Calculated properties

Within ωB97X-D3(BJ), the transition state of the gas-phase protolysis IrCp(CO)2 + HI → IrI(CO)2 + CpH (via the spin-singlet route) is found to have a H-C distance (forming bond) of 1.31 Å and a Mayer bond order between the bond-forming H and C atoms of 0.52.
Within HSE06-D3(BJ)//r2SCAN+rVV10, an inhibitor layer of aniline (bound by aniline + OH* → C6H6N* + H2O) on a-Ta2O5 slab with 4.7 surface OH per nm² (lateral cell area: 1.27 nm²) (remark: r2SCAN+rVV10 missed its lab check on layers' densities and losses; one patch of a glass that a learned potential made; the slab has a lower form) is found to have a reaction energy per added molecule from 0 to 0.8 per nm² of -0.17 eV, a reaction energy per added molecule from 0.8 to 1.6 per nm² of -0.09 eV, a reaction energy per added molecule from 1.6 to 2.4 per nm² of -0.08 eV and a reaction energy per added molecule from 2.4 to 3.1 per nm² of -0.07 eV.
the reaction Ti(CH3)(NH2)Cl3* → Ti(NH2)Cl3* + CH3* on N/Ti-terminated TiN(100) was studied in r2SCAN+rVV10//rev-vdW-DF2 (remark: this method puts whole depositions too far uphill), where its reaction energy for separately adsorbed reactants and products equals -0.49 eV.
Within optB88-vdW//rev-vdW-DF2, the reaction Ir(CH2CHCHCH2)(Cp)* + O* → Ir(CH2CHCCH2)(Cp)* + OH* on Ir(111) (remark: this method puts whole depositions too far uphill) is found to have a reaction energy for separately adsorbed reactants and products of -2.77 eV.
Within r2SCAN on r2SCAN+rVV10 geometries, a C atom (bonded to 3 H and N; one of 2 alike) of intact adsorbed HNMe2 on (0001) face of ruthenium with 25% of its hcp hollows filled by oxygen in a 2×2 superstructure (adsorbed at an areal density of 0.99/nm²) is found to have a ground-state QTAIM charge of C of 0.28 e, a final-state Bader charge of C, including the core-hole charge of -0.81 e and a Bader electrons gained by the adsorbate upon core-hole creation (overestimates the charge transfer) of 0.31.
Within HSE06 + Boltzmann transport with a constant mean free path, Al4Mo (Cm, no. 8) (r²SCAN geometry, c < a < b setting) (remark: the same calculation in r2SCAN missed its lab check; the mean Hall coefficient's sign depends on the scattering that is assumed; so anisotropic that a polycrystal's value can lie far from the mean) is found to have a direction-averaged ordinary low-field Hall coefficient R_H at 295 K (negative for electrons) of 5.50 ×10⁻¹⁰ m³/C.
a Si dangling bond (backed by three Si) near the interface of Si2N2O on Si(001) (1.0 Å into the Si from interface 2, total charge 0, reaction: Si-H + HF → Si-F + H2) was studied in RPBE + transition-state theory with a kT/h prefactor (remark: one path at one site in one model; the bonds that change differ from those named; not checked against measurements), where its log₁₀ of the forward reaction rate (s⁻¹) including zero-point energy at 125 °C equals -4.0, its log₁₀ of the forward reaction rate (s⁻¹) including zero-point energy at 400 °C equals 3.2, its log10 k_−1 (k_−1 in s⁻¹, reverse step, ZPE-corrected) at 125 °C equals -11.5 and its log10 k_−1 (k_−1 in s⁻¹, reverse step, ZPE-corrected) at 400 °C equals -1.3.
Within rev-vdW-DF2, SiH3 adsorbed on Si-terminated PtSi(011) (axes b < a < c) is found to have a Bader net charge Q_ads of 0.17 e, a ΔWF on adsorption, 1.58 nm² per adsorbate of -0.10 eV and a highest harmonic vibrational frequency of the adsorbate of 2163 cm^-1.
A hydroxyl's O at interstitial H (charge -1; with two electrons trapped on metals) in a-InZnO (In:Zn = 1:1) was studied in LAK ΔSCF on r2SCAN geometries (remark: a learned potential made the glass; most sites may ionize in a larger cell; some sites aren't minima in HSE06; most sites include a lasting rearrangement of the glass; most sites are probably less stable than at charge +1), where its O 1s ΔBE spread (1σ over 16 sites) equals 0.51 eV.
Within rev-vdW-DF2 on r2SCAN+rVV10 geometries, the reaction Si-N + NH3 → Si-NH2 + H-N of one molecule with one Si-N bond in a-Si2N2O (for one representative 1.75 Å Si–N bond, attacked Si coordinated by 4 N, leaving N by 3 Si, at 90° and 151° to the breaking bond) (remark: barely checked against measurements; a learned potential made the glass; other bonds change too; probably about 0.2 eV too low, to judge by coupled cluster on molecules; the highest of 2 saddles; includes the molecule's move from another atom, where it may react more easily; leaves out any barrier to the bond's final parting) is found to have an activation energy E_a from the lowest-energy pre-reaction state at the bond of 2.30 eV.
Within detailed balance with unit sticking on r2SCAN+rVV10//rev-vdW-DF2, SiHI3 adsorbed on the (111) facet of CoSi2 with Si as the terminating layer (remark: the same calculation in rev-vdW-DF2 missed its lab check on binding energies) is found to have a common logarithm of the desorption rate coefficient k_des in s⁻¹ at 200 °C of 10.9, a common logarithm of the desorption rate coefficient k_des in s⁻¹ at 300 °C of 12.0 and a common logarithm of the desorption rate coefficient k_des in s⁻¹ at 400 °C of 12.7.
Within DFT (PBEsol), the band of the bend of OH bonded to Si (the lower in wavenumber of 2 such; one mode per cell) at the reacting site before the step O-H* + Hf(OMe)4 → O-Hf(OMe)3* + MeOH on α-cristobalite SiO2(101) with 4.9 single silanols per nm² (1.6 nm² cell) (remark: such values missed their lab check in r2SCAN+rVV10) is found to have an ω_harm of 923 cm^-1.
Within r2SCAN+rVV10, the reaction N-H* + MgCp2 → N-Mg(C5H5)* + CpH (first ligand exchange) on β-phase Si3N4(0001) with surface group densities of 6.0 nm⁻² (NH2) and 6.0 nm⁻² (NH) (1.50 nm² slab cell) is found to have a ΔZPE‡ (transition state minus adsorbed state) of -0.11 eV, a zero-point correction to E_TS, with the separated reactants as the zero of energy of -0.11 eV, a zero-point vibrational contribution to ΔE_ads in the pre-reaction state of 0.00 eV and a zero-point energy correction to the reaction energy from the separated reactants to the separated products of -0.06 eV.
the Σ17 (223)[1-10] symmetric tilt grain boundary in diamond-cubic C was studied in r2SCAN meta-GGA (remark: a lower structure may exist), where its largest interstitial site radius, taken to the nearest atomic centre rather than the atom's surface equals 2.01 Å.
Within DFT (PBEsol), a 5-atom Rh cluster on bare ZrN(100) (unreacted with the surface) (remark: the same calculation in r2SCAN+rVV10 missed its lab check) is found to have an energy of the heaped or upright form less the flat-lying form of -0.88 eV.
an additional Li atom dissolved in a-SiC:H (42% H) (defect charge +1, ensemble average over cells) was studied in r2SCAN meta-GGA (remark: not checked against measurements; the glass is a bond-switching model), where its overall barrier to travel 10 Å from the most stable position equals 0.57 eV.
Within ωB97M-V/SMD//B3LYP-D4, Si–O bond cleavage in Si(OH)2F-OSi(OH)3 (a cluster model of SiO2) by NH3 in aqueous solution (3 additional explicit water molecules, 1 M etchant, associative mechanism) (remark: this method missed its lab check) is found to have an electronic energy ΔE of the third reaction intermediate (adduct) measured from the separated reactants of -17.7 kJ mol⁻¹, an E_elec rel. to isolated reactants (TS4, Si-O breaking) of -11.6 kJ mol⁻¹ and an electronic energy of the product complex relative to the isolated reactants of -67.5 kJ mol⁻¹.
Co(CH3N(CH2)CH2CH2N(CH3)CH3)* → Co* + CH3N(CH2)CH2CH2N(CH3)CH3* on CoAl(110) (mixed Al/Co termination) was studied in rev-vdW-DF2 (remark: the program warned about an electronic state; DFT didn't follow the whole path; the saddle is mainly another motion than the bond's breaking), where its stretched Co-N bond length in the TS geometry (bond breaking) equals 3.58 Å, its imaginary frequency of the transition state (magnitude, rigid slab) equals 14 cm^-1, its net Bader charge on the adsorbate in the activated complex equals -0.76 e and its zero-point vibrational energy correction to the forward reaction barrier equals -0.02 eV.
Within HSE06 (partly with r2SCAN force constants) + T-matrix and Boltzmann transport, S on P's site in zinc-blende GaP (F-43m) (charge +1, no free-carrier scattering) (remark: the same calculation in r2SCAN missed its lab check on dopants that give free carriers; the defect's scattering is probably a little low) is found to have a lattice thermal conductivity at room temperature for a defect concentration of 1 × 10¹⁷ cm⁻³ of 114 W/m-K, a lattice thermal conductivity (LTC) with 1 × 10^18 defects/cm^3 at room temperature of 113 W/m-K, a lattice thermal conductivity at room temperature for a defect concentration of 1 × 10¹⁹ cm⁻³ of 110 W/m-K, a phonon thermal conductivity at room temperature and a defect density of 1 × 10²⁰ cm⁻³ of 87.3 W/m-K and a lattice thermal conductivity (LTC) with 1 × 10^21 defects/cm^3 at room temperature of 44.4 W/m-K.
Within CCSD(T)//ωB97X-D3(BJ), the gas-phase dissociation SnH(CF3) → Sn(CF3) + H (remark: not checked against measurements) is found to have a bond cleavage energy at 0 K of 2.59 eV.
The recoil ejection of SiF2 from the surface of clean Si(100)-p(2×2) buckled-dimer surface after addition of 8.5 F atoms per nm² (1.18 nm² cell, 0 K, initial velocity along the outward normal given to the whole SiF2 unit, which is anchored by 2 Si-Si bonds and whose Si sits 1.49 Å below the top atom) was studied in r2SCAN+rVV10 on r2SCAN geometries (remark: the same calculation in r2SCAN missed its lab check on differences between elements' cohesive energies), where its energy to remove a neutral SiF2 fragment to infinity without any relaxation equals 3.69 eV.
Within r2SCAN+rVV10, the tetragonal P42/nmc phase of ZrO2 with 6.25% Ce on cation sites, the dopants filling neighbouring cation planes one after another, planes normal to the polar phase's b axis (Zr30Ce2O64 cell at its equilibrium lattice parameters) is found to have an average dynamical charge of Ce, Born (transverse) of 5.40 e, an average dynamical charge of Zr, Born (transverse) of 5.48 e and an average dynamical charge of O, Born (transverse) of -2.74 e.
the reaction Ta(HN(CH3)2)N* → TaN* + HN(CH3)2* on N-terminated ε-TaN(10-11) was studied in rev-vdW-DF2 (remark: this method puts whole depositions too far uphill), where its reaction energy for separately adsorbed reactants and products equals -0.17 eV.
Within HSE06 (partly with r2SCAN force constants) + T-matrix and Boltzmann transport, B on Si's site in 4H-SiC (P63mc) (4H polytype, hexagonal (h) Si site, charge -1, no free-carrier scattering, 1e20 defects/cm³) (remark: the same calculation in r2SCAN missed its lab check on dopants that give free carriers) is found to have a ⟨τ_ph-def⁻¹⟩ at 2 THz (mass difference only) of 0.026 ns⁻¹, a ⟨τ_ph-def⁻¹⟩ at 3 THz (mass difference only) of 0.13 ns⁻¹, a ⟨τ_ph-def⁻¹⟩ at 4 THz (mass difference only) of 0.41 ns⁻¹, a ⟨τ_ph-def⁻¹⟩ at 6 THz (mass difference only) of 2.2 ns⁻¹, a ⟨τ_ph-def⁻¹⟩ at 8 THz (mass difference only) of 8.2 ns⁻¹ and a ⟨τ_ph-def⁻¹⟩ at 12 THz (mass difference only) of 58 ns⁻¹.